Simulation summary

phonons at Γ and the response to a field (r2SCAN+rVV10) gives ordered In₀.₈₇₅Ga₀.₁₂₅P (No. 216) a DC dielectric constant specified in the AMSET settings of 12.5 and a ħω_po of 43 meV. Meep, on r2SCAN+rVV10 predicts that BaHg₂Tl₂ (No. 136) has a wire-grid PER at 248 nm of 12.9 dB and a wire-grid polarizer transmittance at 248 nm of 41 %. r2SCAN+rVV10 predicts that La₃InTe₆ (No. 18) has a shear modulus of 24 GPa and a modulus of elasticity in tension of 62 GPa. r²SCAN predicts that wurtzite-derived Zn₃WN₄ has a κL along a at 300 K (BTE, r2SCAN) of 36.89 W/(m K), a κ_lat,b (300 K, BTE, r2SCAN) of 33.02 W/(m K), a phonon thermal conductivity along the c axis at 300 K from r2SCAN Boltzmann transport calculations of 41.08 W/(m K), a thermal-conductivity-weighted median phonon mean free path at 300 K from r2SCAN BTE calculations of 208.7 nm, an average LTC at 300 K excluding isotope scattering, from r2SCAN Boltzmann transport calculations of 41.97 W/(m K) and a 4-phonon to total scattering rate ratio for heat-carrying modes (phonon BTE, r2SCAN, 300 K) of 8.5 %. HSE predicts that NdAgO₂ (No. 166) (remark: 4f levels left out) has a calculated bandgap energy of 3.95 eV. r²SCAN predicts that a (101) slab of ordered IrBr₀.₅Cl₂.₅ (No. 8) (remark: may be polar) has a surface energy per unit area of 0.41 J/m². PBE0 gives ilmenite-type MgSnO₃ an ε_inf of 3.42, a lowest optical phonon frequency at Γ of 160 cm-1 and an ω_max(Γ) with LO–TO splitting of 706 cm-1. r²SCAN gives a (20-21) slab of Pm₃Er (No. 194) a surface energy per unit area of 0.93 J/m². r²SCAN predicts that YIr₂P (No. 62) has a cell volume per atom of 16.4 Å3/atom. ensemble Monte Carlo (on r2SCAN's valleys corrected by HSE06) gives NaGaTe₂ (No. 140) (remark: with the atoms held under strain) an electron v_avg from x = 0 to 50 nm under an applied field of 20 kV/cm of 0.51 10⁷ cm/s and an electron drift velocity at 20 kV/cm of 0.622 10⁷ cm/s. an optimally tuned hybrid with spin-orbit coupling gives SnS2 (R-3m) a calculated bandgap energy of 2.49 eV. Measurements on SnS2 (hexagonal, P-3m1) find a band gap of 2.22 eV (300 K). r²SCAN gives Hf₃Cu₄Si₄ (No. 71) a theoretical density of 9.38 g/cm^3, an energy above the convex hull of competing phases of 2 meV/atom, a cohesive energy of 5.38 eV/atom and a density of states at the Fermi level of 0.40 per eV per atom. r²SCAN predicts that Sr₂PtZn₃ (No. 69) has a theoretical density of 6.50 g/cm^3, an energy above the convex hull of competing phases of 22 meV/atom, a cohesive energy of 2.77 eV/atom and a density of states at the Fermi level of 0.45 per eV per atom. r²SCAN gives CaZrN2 (R-3m) a cell volume per atom of 13.3 Å3/atom. r²SCAN predicts that Sr₃RhN₃ (No. 176) has a K0 of 71 GPa. r²SCAN predicts that Y₂Ni₂In (No. 127) has a formation energy of -0.50 eV/atom.